Simulation summary

| Crystal | Symmetry | System | Functional | Result |
|---|---|---|---|---|
| tetragonal Al₃Cu₄Mo | P4/mmm | with the lattice vectors of MoRu₄Al₃ | r2SCAN meta-GGA | frequency of the lowest Γ-point optical mode (negative values denote imaginary frequencies) -31.36 1/cm |
| monoclinic MgPb₃S₄ | C2/m | - | GGA-PBEsol | frequency of the lowest Γ-point optical mode (negative values denote imaginary frequencies) 50.50 1/cm |
| Mg2ScSn | P4/mmm | at 4 GPa | HSE06 hybrid DFT | frequency of the lowest Γ-point optical mode (negative values denote imaginary frequencies) 157.2 1/cm |
| LaCdAsO | P4/nmm | - | GGA-PBEsol | frequency of the lowest Γ-point optical mode (negative values denote imaginary frequencies) 54.11 1/cm |
| L21 AlCo₂Ti | - | ε_biax = +2.4% in the (001) plane | r2SCAN meta-GGA | frequency of the lowest Γ-point optical mode (negative values denote imaginary frequencies) 216.2 1/cm |
| trigonal Cd₅MgSe₄Te₂ | P31m | - | r2SCAN meta-GGA | frequency of the lowest Γ-point optical mode (negative values denote imaginary frequencies) 33.85 1/cm; average lattice thermal conductivity at 300 K 3.412 W m-1 K-1; lattice thermal conductivity perpendicular to the c axis at 300 K 3.425 W m-1 K-1; average lattice thermal conductivity of the isotopically pure crystal at 300 K 3.454 W m-1 K-1 |
| tetragonal LaOSe₂Te | P4/nmm | - | r2SCAN meta-GGA | frequency of the lowest Γ-point optical mode (negative values denote imaginary frequencies) 41.10 1/cm |
| trigonal Pd₂Pt₃ | P3̄m1 | with the lattice vectors of Pt₃Au₂ | SevenNet-l3i5 (machine-learned potential) | frequency of the lowest Γ-point optical mode (negative values denote imaginary frequencies) 31.47 1/cm |
| tetragonal AsCs₂F₅ | I4mm | - | HSE06 hybrid DFT | frequency of the lowest Γ-point optical mode (negative values denote imaginary frequencies) 46.57 1/cm |
| rhombohedral AgNiSrZn | R3m | - | HSE06 hybrid DFT | frequency of the lowest Γ-point optical mode (negative values denote imaginary frequencies) 74.01 1/cm |
| rocksaline MgMoN₂ | - | - | r2SCAN meta-GGA | frequency of the lowest Γ-point optical mode (negative values denote imaginary frequencies) 123.4 1/cm; ⟨ε∞⟩ 11.16; direction-averaged n(0) 3.341 |
| BeHgS2 | R3m | - | GGA-PBEsol | frequency of the lowest Γ-point optical mode (negative values denote imaginary frequencies) 56.90 1/cm |